First-principles data

Crystal, Symmetry, Case, Method, Remark, Energy relative to the ordered Pmm2 structure [meV atom⁻¹]
Ba2O6ScTa, "P4/mmm, #123", "P4/mmm-type order, 33% pairs of dissimilar atoms", HSE06, doubtful: it includes the strain energy of another functional's geometry, 1.835
ordered PbS0.25Se0.75, "Imma, #74", -, PBEsol, -, -0.850
ordered AlP0.25As0.5Sb0.25, "Pm, #6", -, PBE, doubtful: it includes the strain energy of another functional's geometry, 5.799
AlBiGaP, "Ima2, #46", -, LDA, doubtful: it includes the strain energy of another functional's geometry, 11.19
ordered Sc0.5In0.25Ga0.25N, "C2, #5", -, r²SCAN, doubtful: it includes the strain energy of another functional's geometry, 0.944
InAl3P2As2, I212121, -, PBEsol+D3(BJ), doubtful: it includes the strain energy of another functional's geometry, -4.927
CdZnSeTe, Pm, -, SevenNet-0 (machine-learned potential), -, 6.068
Ga3AlP2As2, I212121, -, PBEsol, -, 0.378
ordered Hg0.5Cd0.5Se0.5Te0.5, "Pm, #6", -, r²SCAN, -, -1.124
O6Pb2SnZr, "Amm2, #38", -, PBEsol, doubtful: it includes the strain energy of another functional's geometry, -9.799
In2SbAs, P-4m2, P-4m2 order with 67% unlike pairs, LDA, doubtful: it includes the strain energy of another functional's geometry, 2.322
In3P2As, Pmn21, -, PBEsol, -, -0.679
ordered Ba0.5Sr0.5TiO3, "P4/mmm, #123", -, optB88-vdW, "doubtful: the cells may differ in a second way, such as a distortion that only some of them made, so their differences needn't come from the stated change", 5.956
ordered MoS1.5Se0.5, "P21/m, #11", -, PBE+D3(BJ), -, -0.320
ordered Ga0.75Al0.25As, "Fmm2, #42", -, GFN1-xTB (tight binding), -, -3.421
ordered Hf0.75Zr0.25O2, "P-1, #2", -, LDA, doubtful: it includes the strain energy of another functional's geometry, 0.106